Simulation summary

Y3FeAl3Sn2 (P-62m) by SOGGA -> electronic DOS in a window of about ±0.4 eV centered on the Fermi energy 0.546 states/eV per atom
VPt4S3Se7 (Cm) by DFT-r2SCAN -> electronic DOS in a window of about ±0.4 eV centered on the Fermi energy 0.262 states/eV per atom, spin polarisation near the Fermi level 41.27 %, maximum local spin moment 1.673 μ_B
Au3Cu13 (Amm2), Ag_Au (next to 2 Au and 10 Cu), 1 out of 6 by DFT (LDA) -> electronic DOS in a window of about ±0.4 eV centered on the Fermi energy 0.291 states/eV per atom
CuAu-type NiPt, Ti_Ni, 1 out of 16 by DFT-PBEsol -> electronic DOS in a window of about ±0.4 eV centered on the Fermi energy 1.431 states/eV per atom, spin polarisation near the Fermi level -31.72 %, total magnetic moment per cell 13.47 μ_B, maximum local spin moment 0.665 μ_B
VHf2Se4S2 (C2/m) by r2SCAN+rVV10 (remark: doubtful) -> electronic DOS in a window of about ±0.4 eV centered on the Fermi energy 0.357 states/eV per atom
Ti2NbMoSe8 (P1) by DFT (LDA) -> electronic DOS in a window of about ±0.4 eV centered on the Fermi energy 0.550 states/eV per atom
CaMg6In4 (P-6m2), V_Mg^0 (11-fold site), cell size N_atoms = 33 by DFT-r2SCAN -> electronic DOS in a window of about ±0.4 eV centered on the Fermi energy 0.348 states/eV per atom
MnPt2Pd6 (C2/m) by DFT-HSE06 (remark: not the ground state) -> electronic DOS in a window of about ±0.4 eV centered on the Fermi energy 0.507 states/eV per atom, spin polarisation near the Fermi level -44.07 %, maximum local spin moment 4.390 μ_B
Ca2Ag3AlSn4 (P-4m2), Ag_i^0, cell size N_atoms = 30 by DFT-r2SCAN -> electronic DOS in a window of about ±0.4 eV centered on the Fermi energy 0.204 states/eV per atom
Ba2Mg4GaSn3 (C222), Al_Mg (site 2 of 3), 1 out of 12 by DFT-PBEsol -> electronic DOS in a window of about ±0.4 eV centered on the Fermi energy 0.311 states/eV per atom
HfCrAlC (P-6m2), V_Hf^0, cell size N_atoms = 32 by rev-vdW-DF2 -> electronic DOS in a window of about ±0.4 eV centered on the Fermi energy 0.639 states/eV per atom, spin polarisation near the Fermi level 26.33 %, total magnetic moment per cell 10.52 μ_B, maximum local spin moment 1.896 μ_B
ScNi6P4 (P-6m2), neutral P vacancy (9-fold site), 33-atom cell by DFT-HSE06 -> electronic DOS in a window of about ±0.4 eV centered on the Fermi energy 0.315 states/eV per atom
Pd3Ni7 (P-6m2), Ag_Ni (site 2 of 4), 14.3% Ag-doped by DFT-PBEsol -> electronic DOS in a window of about ±0.4 eV centered on the Fermi energy 1.525 states/eV per atom, spin polarisation near the Fermi level -56.13 %, total magnetic moment per cell 4.573 μ_B, maximum local spin moment 0.803 μ_B
TiPt2S5Se (P3m1), Sb_Se, 1 out of 4 by rVV10 -> electronic DOS in a window of about ±0.4 eV centered on the Fermi energy 0.233 states/eV per atom
C11b Ti2Pd, Hf_Ti, 1 out of 18 by DFT-HSE06 -> electronic DOS in a window of about ±0.4 eV centered on the Fermi energy 0.511 states/eV per atom
Y2CoNi3As4 (C222) by DFT-PBEsol (remark: doubtful: it relaxed to a cell whose proportions differ from the given one's by over 8%) -> electronic DOS in a window of about ±0.4 eV centered on the Fermi energy 0.526 states/eV per atom, spin polarisation near the Fermi level -12.98 %, maximum local spin moment 0.520 μ_B